Computed values

RuO(OH)(ads) → RuO2(ads) + H(ads) on the Ru(10-11) surface by rev-vdW-DF2 => O-H bond length in the transition state (breaking bond) 1.38 angstrom, abs(ν_imag) at the TS, rigid slab 1372 cm^-1, Bader charge on the adsorbate in the transition state (net) -1.02 e, ZPE correction to the forward barrier -0.21 eV
dissociation of adsorbed HCOOH into adsorbed HCOO and H on O-precovered Mo(110) (6.2 O atoms per nm²), 1.12 nm² cell by rev-vdW-DF2 (remark: the barrier may be too high, as the path starts above the reactants' lowest state) => O-H bond length in the transition state (breaking bond) 1.26 angstrom, abs(ν_imag) at the TS, rigid slab 1104 cm^-1, Bader charge on the adsorbate in the transition state (net) -0.39 e, ZPE correction to the forward barrier -0.17 eV